Simulation summary

compound; space group; theory; λ_dip (reflectance) [nm]; reflectance at the dip minimum [%]
monoclinic intermetallic Mg2Cu2Al3; C2/m; r²SCAN; 520; 63
orthorhombic intermetallic Ba3Au2Al9; Immm; r²SCAN; 720; 53
tetragonal intermetallic Y5Ru4Zn; P4/mmm; r²SCAN; 420; 37
trigonal B2 Cs3 O6 Sr1; P-3m1; r²SCAN; 730; 2
hexagonal Au1 Bi1 C2 Zr4; P-6m2; r²SCAN; 470; 40
orthorhombic intermetallic La6NiZn5; Immm; r²SCAN; 660; 57
tetragonal intermetallic ZrZn2Ga; P4/mmm; r²SCAN; 620; 41
orthorhombic strontium yttrium selenide SrY2Se3; Immm; r2SCAN+rVV10; 490; 6
hexagonal intermetallic Mg3CoRh2Sn3; P-62m; r²SCAN; 430; 42
La6C2NF3; C2/m; r²SCAN; 480; 18
orthorhombic intermetallic Sc4NiPt3; Pmmm; r²SCAN; 440; 23
orthorhombic intermetallic Rh2IrGa4; Cmmm; r²SCAN; 660; 47
hexagonal scandium rhodium phosphide ScRhP; P-62m; r²SCAN; 570; 41
rhombohedral intermetallic YMgPd4In2; R-3m; r²SCAN; 420; 35
orthorhombic calcium nickel germanide CaNi2Ge; Pmmn; r²SCAN; 500; 45
cubic intermetallic Ti2MnCu; Fm-3m; r²SCAN; 490; 47
Sc3AgC; I4/mcm; r²SCAN; 700; 37
hexagonal strontium palladium gallium germanide Sr3PdGa3Ge2; P-62m; r²SCAN; 700; 54
Ni3Zn2Al; P4/mmm; r²SCAN; 400; 31
LaY3Ag4; P4/mmm; r²SCAN; 520; 37
Ti2Rh2Zn; Immm; r²SCAN; 630; 49
rhombohedral intermetallic Ba2RuCuGa6; R-3m; r²SCAN; 660; 52
tetragonal ordered BaAg2Sb1.5As0.5; P-4m2; r2SCAN+rVV10; 660; 28
tetragonal neodymium ruthenium germanide NdRuGe; P4/nmm; r²SCAN; 420; 39